Computed values

Within PBE0-D3(BJ)/SMD//B3LYP-D4, the aqueous-phase reaction of Sn(OH)2(CH3)(OSn(OH)2(CH3)) with H2O to give two molecules of Sn(OH)3(CH3) (undissociated solutes at 1 mol L⁻¹ in pure water, no explicit solvent molecules) (remark: checked against only a few measurements) is found to have a Gibbs energy of reaction at 25 °C of -11.6 kJ/mol.
Within ωB97M-V/C-PCM//B3LYP-D4, CH3COOH + Si(OH)(OSiH3)3 → Si(OH)(OSiH3)2(OC(O)(CH3)) + SiH3(OH) in water (undissociated solutes at 1 mol L⁻¹ in pure water, no explicit solvent molecules) (remark: checked against only a few measurements) is found to have a Gibbs energy of reaction at 25 °C of 26.9 kJ/mol.
Within ωB97M-V/C-PCM//B3LYP-D4, the aqueous reaction H3PO4 + Si(OH)(OSiH3)(NHSiH3)2 → Si(OH)(NHSiH3)2(OP(O)(OH)2) + SiH3(OH) (undissociated molecules at 1 mol/L in pure water, no explicit solvent) (remark: checked against only a few measurements) is found to have a Gibbs energy of reaction at 25 °C of 9.8 kJ/mol.
the aqueous reaction H2O + SiH2(OH)(SiH2OH) → SiH2(OH)2 + SiH3(OH) (undissociated molecules at 1 mol/L in pure water, no explicit solvent) was studied in ωB97M-V/C-PCM//B3LYP-D4 (remark: checked against only a few measurements), where its Gibbs energy of reaction at 25 °C equals -132.5 kJ/mol.